Calculated properties

At the transition-state theory on optB88-vdW//r2SCAN+rVV10 level, the reaction O-H* + Hf(NMe2)4 → O-Hf(NMe2)3* + HNMe2 (Hf(NMe2)4 = tetrakis(dimethylamido)hafnium) at a full inhibitor layer of butylphosphonic acid (bound by BuPO3H2 + OH* → PC4H10O3* + H2O; 4.7 per nm²), less one molecule per cell, on amorphous Ta2O5 surface bearing 4.7 OH groups per nm² (surface cell area 1.27 nm², p = 10 Pa) (remark: not checked against measurements; a lower path may exist; from a constrained structure, not a true saddle; one patch of a glass that a learned potential made; the final products' energy is unknown; the reference layer relaxed to a lower form; the slab has a lower form; with estimated vibrations) shows a log10 of the net rate per site in s⁻¹, ignoring competing reactions (150 °C) of -53.3, a log10 of the net rate per site in s⁻¹, ignoring competing reactions (250 °C) of -44.0 and a log10 of the net rate per site in s⁻¹, ignoring competing reactions (350 °C) of -37.6.
According to transition-state theory on ωB97M-V//r2SCAN+rVV10, the reaction N-H* + RuCp2 → N-Ru(C5H5)* + CpH (RuCp2 = bis(cyclopentadienyl)ruthenium) at a full inhibitor layer of acetic acid (bound by AcOH + NH2* → C2H3O2* + NH3; 4.3 per nm²), less one molecule per cell, on amorphous Si3N4 with 4.3×10¹⁴ cm⁻² NH2 and 4.3×10¹⁴ cm⁻² NH (surface cell area 1.16 nm², p = 10 Pa) (remark: not checked against measurements; its edge-sharing tetrahedra may be unusually reactive; one patch of a glass that a learned potential made; the slab has a lower form; with estimated vibrations) has a log10 of the net rate per site in s⁻¹, ignoring competing reactions (150 °C) of -32.7, a log10 of the net rate per site in s⁻¹, ignoring competing reactions (250 °C) of -26.6 and a log10 of the net rate per site in s⁻¹, ignoring competing reactions (350 °C) of -22.4.
According to transition-state theory on rev-vdW-DF2//r2SCAN+rVV10, the reaction OH* + BuPO3H2 → O2P(OH)Bu* + H2O (BuPO3H2 = butylphosphonic acid) on methylated amorphous SiO2 (a model of SiOCH), with 2.8 Si-CH3 and 1.4 OH per nm² (1.45 nm² cell, gas at 10 Pa) (remark: this method missed its lab check on sticking probabilities; one patch of a glass that a learned potential made; the slab may have a lower form) has a log10 of the net rate per site in s⁻¹, ignoring competing reactions (150 °C) of 0.1, a log10 of the net rate per site in s⁻¹, ignoring competing reactions (250 °C) of -0.6, a log10 of the net rate per site in s⁻¹, ignoring competing reactions (350 °C) of -1.1 and a log10 of the net rate per site in s⁻¹, ignoring competing reactions (450 °C) of -1.4.
At the transition-state theory on optB88-vdW//r2SCAN+rVV10 level, the reaction Ru(chd)(CO)3 → Ru(chd)(CO)3* (between the inhibitors; Ru(chd)(CO)3 = tricarbonyl(1,3-cyclohexadiene)ruthenium) at a full inhibitor layer of trimethoxy(propyl)silane (bound by Si(nPr)(OMe)3 → SiC6H15O3* + ½ H2; 1.9 per nm²) on bare Ru(0001) (1.57 nm² cell, gas at 10 Pa) (remark: not checked against measurements; from a constrained structure, not a true saddle; the inhibitors move aside, over an unknown barrier; the top may be a constrained point on the way into the layer; with estimated vibrations) shows a log10 of the net rate per site in s⁻¹, ignoring competing reactions (150 °C) of -10.4, a log10 of the net rate per site in s⁻¹, ignoring competing reactions (250 °C) of -8.8 and a log10 of the net rate per site in s⁻¹, ignoring competing reactions (350 °C) of -7.7.